| Compound | Symmetry | System | Theory | Remark | Result |
|---|---|---|---|---|---|
| a shorted capacitor of polar (Pca21) HfO2 (111) between Ru(0001) electrodes | - | 6 cation planes thick, hcp Ru strained to fit the film, abrupt single-domain model, polarization counted from cubic fluorite, with 1/2 O removed for each outermost cation at its top interface, polarized toward the top interface | RPBE on r²SCAN+rVV10 geometries | the same calculation in HSE06 missed its lab check | n-type SBH (polarization away from the interface) 1.86 eV; electron injection barrier at the electrode to which the polarization points 1.71 eV; E_F − E_V at the interface that the polarisation points away from 2.67 eV; depth of the valence-band maximum below the electrode Fermi level (P toward the interface) 2.82 eV |
| O3(ads) → O2(ads) + O(ads) on Ru(10-15) with 1.2 nm⁻² of preadsorbed 2,4-dimethylpentadienyl | - | 1.69 nm² cell, dmpd: 2,4-dimethylpentadienyl | harmonic transition-state theory on RPBE//rev-vdW-DF2 | an adsorbed state may be short-lived; it may split as it lands; no saddle was found on the path | base-10 logarithm of the forward reaction rate constant in s⁻¹ at 200 °C 13.0; base-10 logarithm of the forward reaction rate constant in s⁻¹ at 300 °C 13.1; base-10 logarithm of the forward reaction rate constant in s⁻¹ at 400 °C 13.1; log10(k_rev/s⁻¹) at 300 °C, per site at unit coverages -15.1 |
| diffusion of nitrogen along the Σ3 (111)[1-10] symmetrical tilt grain boundary in body-centered cubic molybdenum | - | - | GGA-PBEsol | the same calculation in r2SCAN missed its lab check | sum of migration energy along [1-10] and any defect formation energy 1.99 eV; sum of migration energy along [11-2] and any defect formation energy 2.03 eV; minimum activation energy over directions, referenced to bulk diffusion 1.20 eV; activation energy of the triple product sδD_gb minus that of bulk diffusion (easiest direction) -1.21 eV |
| OH-terminated α-cristobalite SiO2(101) with 4.9 single Si-OH groups per nm² | - | band of the Si-O stretch of OH bonded to Si (2 modes per cell) at the reacting site after the step O-HfI3* + NH3 → O-HfI2(NH2)* + HI (earlier: HfI4 binds at O-H and loses I as HI), A_cell = 1.6 nm² | GGA-PBEsol | not checked against measurements; another conformer than in r2SCAN+rVV10; the product may have lower forms; rough, from few k-points | infrared band strength per cell, summed over the two in-plane axes 230 km/mol |
| the aqueous cleavage of the Hf-O bond of Hf(OH)3-OY(OH)2(H2O) (a cluster model of doped or mixed HfO2) by OH⁻ | - | 3 further explicit waters, etchant at 1 mol/L, hydrolysis | PBE0-D3(BJ)/SMD//B3LYP-D4 | this method missed its lab check; includes the metal's uptake of water; the metal may hold too few waters; forms with a further bridge, which can be much lower, were left out | ΔG(separated reactants → TS) at 25 °C for Hf–O rupture -49.4 kJ/mol; product-complex free energy at 25 °C, referenced to the free reactants -74.0 kJ/mol |
| cyclo[C(CHCH)CHCHCHCH]* on Al/Ru-terminated RuAl(110) | - | - | rev-vdW-DF2 | this method missed its lab check | formation energy with CH4(g) and H2(g) as reference states 6.03 eV |
| wurtzite CdS | - | Bi substitutional on S (Bi_S) | r²SCAN+rVV10 with HSE06 band edges | this method missed its lab check on levels | E_ZPL (hole capture, initial charge -1) 1.46 eV; E_rel (h⁺ capture at q = -1) 0.34 eV; mean phonon energy E_ph for capture of a hole by the -1 charge state 21 meV; lower bound on the HR factor for hole capture at charge -1 16.3; classical barrier ΔE_b for non-radiative hole capture in the -1 charge state 0.92 eV; emission linewidth at 300 K for hole capture by the -1 charge state 0.32 eV |
| aqueous species Pt(C2H8N2)2²⁺ | - | square planar, singlet, ligand bound by 4 amine N; ligand, in any protonation state: ethylenediamine | ωB97M-V/SMD//B3LYP-D4 with no outer waters | - | Wiberg bond order between platinum and the ligand's amine nitrogen 0.42 |
| AlN | - | Y-N pair (Y_Al–N_i), charge +1, spin 1, about C1 symmetry, nucleus: N with 1 N at 1.25 Å, 2 Al at 1.81 to 2.30 Å and 1 Y at 2.31 Å, part of the defect and with the most spin | PBEsol on HSE06 geometries | - | isotropic ¹⁴N hfcc 8.81 MHz; nitrogen-14 anisotropic hyperfine parameter (A∥ − a)/2 -11.5 MHz; ¹⁴N nuclear quadrupole coupling constant -0.56 MHz; net unpaired spin inside the atomic Voronoi polyhedron 0.858 electrons |
| hydroxylated α-Al2O3(0001), with 15.3 bridging OH per nm² | - | band of the O-H stretch of hydrogen-bonded OH bonded to two Al (the lower in wavenumber of 2 such; one mode per cell) at the reacting site before the step O-H* + O-HfCl3* → (O)2HfCl2* + HCl (earlier: HfCl4 binds at O-H and loses Cl as HCl), 1.4 nm² cell | GGA-PBEsol | such values missed their lab check in r2SCAN+rVV10 | harmonic frequency 3418 cm-1 |
| Ta(CH3OH)(CH3O)4(NH2)_ad on N-term. ε-TaN(10-11) | - | - | optB88-vdW//rev-vdW-DF2 | the same calculation in rev-vdW-DF2 missed its lab check; some starts fell apart, so it may be short-lived | ΔE_f (vs. Ta(s), CH4(g), H2O(g), NH3(g), H2(g)) -3.18 eV |
| Si0.5Ge0.5(100)-(2×1), with one H on each dimer atom, after adsorbing 4.9 HCl per nm² | - | removal of one surface atom as GeH3(g), 1.23 nm² cell | r²SCAN+rVV10 | not checked against measurements; a rebuilt layer, which a real surface needn't reach; an upper bound; one random arrangement of the alloy | removal energy at the easiest site found, with any ligands taken from the surface 2.79 eV |
| transition state 1 of the Sn(OH)F2-OSn(OH)3 + HF2⁻ reaction in water (Sn–O scission, cluster model of SnO2) | - | 3 further explicit waters, etchant at 1 mol/L, a path on which the metal first binds the new group; at this point: Sn-F forms and H transfer | ωB97M-V/SMD//B3LYP-D4 | - | Sn(central)–O(leaving) Wiberg index 0.42; IAO partial charge of the central Sn 2.07 e; IAO partial charge of the leaving oxygen atom -0.86 e; Sn-F WBO (bond being formed) 0.04 |
| SiOCN (amorphous, 11 at% H, model formula Si40O40N18C10H14) | - | reaction Si-C + H2S → Si-SH + H-C of one molecule with one Si-C bond, one typical site, d(Si–C) = 1.88 Å, ∠Si–C–X = 106°, 106° and 129° to this bond, attacked Si coordination 2 O + 1 N + 1 C, leaving C coordination 2 H + 2 Si | rev-vdW-DF2 on r²SCAN+rVV10 geometries | not checked against measurements; the glass is a bond-switching model | energy of the pre-reaction complex relative to the gas-phase molecule and the bare glass 0.52 eV |
| the reaction MoOCl4(g) + 7 SiHCl3(g) → MoSi2(s) + 4 SiCl4(g) + SiCl3OH(g) + 6 HCl(g) | - | - | ωB97M(2) with measured sublimation enthalpies and rev-vdW-DF2's formation energy of the solid | the same calculation in ωB97M-V missed its lab check | ΔH_r at 298 K -1.38 eV |
| NiSi2 | Fm-3m | Re on Ni's site | PBEsol on r²SCAN geometries | not checked against measurements | defect formation energy of dissolved Re, chemical potentials fixed by bulk Re and bulk Ni 0.77 eV |
| GaN | - | B-Li pair (B_Ga–Li_Ga), charge -2, C1 symmetry, local vibrational mode: the 2nd highest of 8 found about its light atoms | r²SCAN | further local modes may be missing; may lie within the host's longitudinal optical band | angle between the c axis and the displacement of the defect B atom 35 deg |
| bixbyite In2O3 | #206 | Tc substitutional on In (Tc_In), charge +1, spin 3/2, on the In site with 6 O at a mean 2.18 Å, about S6 symmetry, nucleus: Tc with 6 O at 2.04 Å, part of the defect and with the most spin | HSE | transition-metal guests' couplings missed their lab check; the orbital term is left out, and may be large | isotropic hyperfine coupling constant a_iso of ⁹⁹Tc -312 MHz; ⁹⁹Tc dipolar hyperfine constant b (A∥ = a + 2b) 7.94 MHz |
| a shorted capacitor of wurtzite Al0.67Sc0.33N (0001) between Ta-ended TaN(111) electrodes | - | 8 cation planes thick, ordered alloy with zigzag chains of the rarer cation, rock-salt TaN strained to fit the film, abrupt single-domain model, polarized from bottom to top, with one N moved from the film's outermost layer into the electrode at the top interface, one per 55 Å², neutral cell, planes counted from the interface that the polarization points away from | r²SCAN+rVV10 | not checked against measurements; the electrode is strained by up to 5.4%; an electrode reconstructed; the defect may be spread over several sites | out-of-plane component of the cation–anion relative polar displacement for cation layer 1 0.47 angstrom; out-of-plane component of the cation–anion relative polar displacement for cation layer 2 0.49 angstrom; out-of-plane component of the cation–anion relative polar displacement for cation layer 3 0.49 angstrom; out-of-plane component of the cation–anion relative polar displacement for cation layer 4 0.49 angstrom; out-of-plane component of the cation–anion relative polar displacement for cation layer 5 0.49 angstrom; out-of-plane component of the cation–anion relative polar displacement for cation layer 6 0.49 angstrom |
| bare (-111) surface of monoclinic HfO2 | - | I atom (in I3Ti; bonded to Ti, and to Hf of the surface) of reacted TiI4 (split into I3Ti (on Hf and O) and I (on Hf)), at a coverage of 0.76/nm² | PBEsol ΔSCF on r²SCAN+rVV10 geometries | not checked against measurements; other products may be lower | core-level I 3d5/2 binding-energy shift (relative to I bonded to Ti in gaseous titanium tetraiodide) -1.37 eV |
| a-In–Ga–Zn–O with cation ratio In:Ga:Zn = 1:1:4 | - | Ga atom (bonded to 4 O; 3.65 Å from the defect) at an O vacancy holding one H (charge -1; as H on metal; the missing O was bonded to 1 In and 3 Zn; nearest metals Zn at 1.7 Å, Zn at 1.9 Å, Zn at 2.0 Å, In at 2.4 Å and Zn at 3.6 Å) | LAK on r²SCAN geometries | such values missed their lab check; a learned potential made the glass; it may ionize in a larger cell; metals trap two of the electrons, and in HSE06 such forms are almost never as stable as charge +1; includes a lasting rearrangement of the glass | NQCC C_Q for Ga-71 9.2 MHz |
| trigonal Te | P3121 | interstitial Al | r²SCAN+rVV10 | - | closest aluminum–tellurium distance, charge state -1 2.55 angstrom |
| Cl dopant at the coincidence-matched Ru(0001)–Ti(0001) heterointerface | - | most open Ru site, substitutional, solute density 1 per 1.01 nm², matching ratio 16:13 surface cells, θ = 13.9°, Ti strain of 2.2% and 2.2% | r²SCAN | not checked against measurements; an idealized interface, with no sites tried inside the Ti; a lower structure may exist; a lower, rearranged form isn't counted | solute segregation energy, referenced to a substitutional site in bulk Ru (negative values favour segregation) -1.82 eV |
| the first intermediate in the aqueous cleavage of the Ge-Ge bond of Ge(GeH3)(OH)F-GeH3 (a cluster model of germanium) by F⁻ | - | 3 further explicit waters, etchant at 1 mol/L, associative path; at this point: adduct | B3LYP-D4/C-PCM | - | length of the Ge–Ge bond to the leaving group 2.443 angstrom |